First-principles data

Boltzmann equation in PET-OMat, on a structure that the potential relaxed and DFT didn't gives ZnMnSnO4 in P4122 (temperature: 300) (remark: without scattering by spins) a mean lattice thermal conductivity at 300 K by the Boltzmann equation in a learned potential of 4.29 W/(m K), a lattice thermal conductivity in its best direction at 300 K by the Boltzmann equation in a learned potential of 4.97 W/(m K), a lattice thermal conductivity in its worst direction at 300 K by the Boltzmann equation in a learned potential of 3.95 W/(m K), a ratio of the best direction's lattice thermal conductivity to the worst's at 300 K by the Boltzmann equation in a learned potential of 1.26, a mean lattice thermal conductivity with one isotope of each element at 300 K by the Boltzmann equation in a learned potential of 4.31 W/(m K) and a lattice thermal conductivity along a at 300 K by the Boltzmann equation in a learned potential of 3.95 W/(m K).